Calculated properties

Crystal; Theory; Remark; Segregation energy relative to the same defect in bulk IrAl (negative = favourable) [eV]
diffusion of the pair of substitutional Zr and a vacancy on Al sites along the Σ5 (310)[001] symmetric tilt grain boundary in CsCl-type IrAl; RPBE; not checked against measurements; -1.86